Calculated properties

formula, symmetry, system, functional, remark, result
CH2F2 adsorbed on Si(111)-(1×1)-H with monolayer H termination of the top Si atoms, -, "molecular adsorption, coverage 0.87 nm⁻²", HSE06-D3//r2SCAN+rVV10, not checked against measurements, E_ads (negative for stable adsorption) -0.14 eV
"Ga-Ta co-doped m-ZrO2 (P21/c), 6.25 cat% Ga and 6.25 cat% Ta", -, "relaxed lattice parameters and positions (zero stress), one Zr28Ga2Ta2O64 SQS, no configurational averaging", r2SCAN+rVV10, -, "Z*(Ga), mean 3.69 e; Z*(Zr), mean 5.30 e; Z*(Ta), mean 6.34 e; Z*(O), mean -2.63 e"
InGaZnO4, P2/m, "Au on Ga's site, Ga and Zn ordered in rows, charge +1, spin 1/2, about Cs symmetry, nucleus: Au with 5 O at 1.98 to 2.24 Å, part of the defect, 2.24 Å from the atom with the most spin", DD-PBE0 on HSE06 geometries, "transition-metal guests' couplings missed their lab check; the orbital term is left out, and may be large", A_iso(¹⁹⁷Au) -25.8 MHz; gold-197 anisotropic hf parameter b (A∥ = a + 2b) 13.0 MHz
amorphous Al2O3 with 7.2 OH per nm², -, "reaction C4H4N* + H* → pyrrole at a full inhibitor layer of pyrrole (bound by pyrrole + OH* → C4H4N* + H2O; 2.7 per nm²), 1.11 nm² cell", rev-vdW-DF2//r2SCAN+rVV10, r2SCAN+rVV10 missed its lab check on layers' densities and losses; one patch of a glass that a learned potential made; the slab has a lower form, "activation barrier 0.57 eV; ΔE_rxn to the adsorbed products -0.20 eV; E_rxn, separated final state 0.36 eV; ΔE_des (gaseous product) 0.56 eV"
Mo2CoB2, No. 71, -, DFT-HSE06, "not checked against measurements; this method has a lower state, which isn't used", ballistic conductance per unit area across the (001) plane 0.562 ×10¹⁵ S/m²; ballistic conductance per unit area across the (100) plane 0.693 ×10¹⁵ S/m²; ballistic conductance per unit area across the (010) plane 0.902 ×10¹⁵ S/m²; ballistic conductance per unit area across the (110) plane 0.749 ×10¹⁵ S/m²; ballistic conductance per unit area across the (101) plane 0.681 ×10¹⁵ S/m²; ballistic conductance per unit area across the (011) plane 0.814 ×10¹⁵ S/m²
α-cristobalite SiO2(101) surface with 2.4 OSi(CH3)3 and 2.4 OH groups per nm², -, "Al atom (bonded to O and 2 C, and to O of the surface) of intact adsorbed AlMe2(OiPr), surface concentration Γ = 0.61 nm⁻²", r2SCAN+rVV10, one of several forms of this termination, Al-O bond distance 1.72 Å; distance from Al to its nearest bonded C neighbour 1.95 Å; longest Al–C bond 1.96 Å; Al(adsorbate)-O(surface) bond distance 2.01 Å; perpendicular height above the outermost heavy atom of the adsorbate-free substrate -1.6 Å
cyclo[C(CH2CH3)CH2CH2CH2CH] on Si-terminated IrSi(011) (axes b < a < c), -, -, RPBE//rev-vdW-DF2, the same calculation in rev-vdW-DF2 missed its lab check, adsorption energy (negative values indicate binding) 0.14 eV; formation energy w.r.t. CH4(g) + H2(g) 6.93 eV
bare Cu(111) surface, -, "reaction Ru(dmbd)(CO)3 → Ru(dmbd)(CO)2* + CO* (Ru(dmbd)(CO)3 = tricarbonyl(2,3-dimethylbutadiene)ruthenium) at a full inhibitor layer of acetic acid (bound by AcOH → C2H3O2* + ½ H2; 6.7 per nm²), at a gas pressure of 10 Pa, in a 1.48 nm² simulation cell", transition-state theory on r2SCAN+rVV10, "not checked against measurements; a higher saddle may lie on the way; a surface atom is drawn up, over an unknown barrier; from a constrained structure, not a true saddle; with estimated vibrations", "log10(A / s⁻¹) for the reaction from the adsorbed state at 250 °C 11.1; log10 of the first-order rate constant for reaction of the adsorbed species, in s⁻¹, at 250 °C -11.6"
AlCl* + H* → Al* + HCl* on the Ni(111) surface, -, -, RPBE//rev-vdW-DF2, this method puts whole depositions too far uphill, "reaction energy relative to isolated adsorbed species, without coadsorbate interactions 2.42 eV"
amorphous In2O3, -, "reaction In-O + H2O → In-OH + H-O of one molecule with one In-O bond, at one 2.02 Å bond picked for a low transition state, with the attacked In bonded to 6 O, and the leaving O to 3 In at angles of 98° and 138° to the bond", PBE0-D3(BJ) on r2SCAN+rVV10 geometries, a learned potential made the glass; the attacked bond doesn't fully break, calculated gamma-point energy gap of the simulation cell at the TS geometry 2.89 eV; calculated supercell band gap at Γ in the product state 2.94 eV
gas-phase reaction Hf(CH3O)(MeCp)2(CH3) + SiH3NHSiH3 → Hf(N(SiH3)2)(CH3O)(MeCp)(CH3) + MeCpH, -, second reactant: a molecular model of an imide bridge; surface modeled: silicon nitride; MeCpH: 1-methylcyclopentadiene, PBE0-D3(BJ)//ωB97X-D3(BJ), not checked against measurements, ΔH_rxn at 298 K 37.7 kJ/mol
rutile TiO2 with 2 Ga for Ti and 1 O vacancy in 8 formula units, -, "lowest arrangement found, (110) film at 0% biaxial strain, space group P1, the ideal rutile cell's axes a ≤ b, single domain at 0 K and fixed strain", DFT-PBEsol, "the same calculation in r2SCAN+rVV10 missed its lab check; functionals disagree on whether it's polar; for one orientation of the dopants; the cell is polar, so this may be a frozen ferroelectric's response; undoped rutile TiO2 comes out much too soft", avg. static dielectric constant κ 93.9; out-of-plane static dielectric constant 97.6; total (electronic + ionic) dielectric constant along a 95.5; εb(0) 127; static εr along c 59.2